{"formula": "Bi3InO7", "sg": "C2221", "xc": "r²SCAN+rVV10", "total magnetic moment per atom [μB/atom]": 0.0}
{"formula": "Ga₂Cu₂TeS₃", "sg": "C2", "xc": "HSE", "total magnetic moment per atom [μB/atom]": 0.0}
{"formula": "KBaLaWO6", "sg": "F-43m", "xc": "HSE", "total magnetic moment per atom [μB/atom]": 0.0}
{"formula": "Lu₄Sr₃O₉", "sg": "R32", "xc": "r²SCAN+rVV10", "total magnetic moment per atom [μB/atom]": 0.0}
{"formula": "V₄LiO₅F₇", "sg": "P1", "xc": "r²SCAN+U", "remark": "the magnetic order is undecided", "total magnetic moment per atom [μB/atom]": 0.2}
{"formula": "Pd3Pt2", "sg": "I4/mmm", "xc": "r²SCAN", "remark": "the magnetic order is undecided", "total magnetic moment per atom [μB/atom]": 0.3}
{"formula": "GeSb₄Se₇", "sg": "P3̄m1", "xc": "vdW-DF-cx", "total magnetic moment per atom [μB/atom]": 0.0}
{"formula": "LiCuGa2Te4", "sg": "I-4", "xc": "r²SCAN+rVV10", "total magnetic moment per atom [μB/atom]": 0.0}